According to rMS-RPBEl, Nb9Bi2S16 in C2/m (widely separated impurity pair) (remark: doubtful: it includes the strain energy of another functional's geometry) has an interaction energy of the pair (negative for attraction) of 0.248 eV. At the LDA level, Pb8Sn4S9BrSe2 in P1 (dopant pair: middle) (remark: doubtful: a label or description may not fit the structure that was computed) shows an interaction energy of the pair (negative for attraction) of 0.345 eV. According to HSE06, Ru7SSi8 in P1 (dopants on nearby sites) (remark: doubtful: it includes the strain energy of another functional's geometry) has an interaction energy of the pair (negative for attraction) of -1.476 eV. According to r2SCAN+D3(BJ)-ATM, SrMo15 in R-3m (dopants on nearby sites) (remark: doubtful) has an interaction energy of the pair (negative for attraction) of -0.711 eV.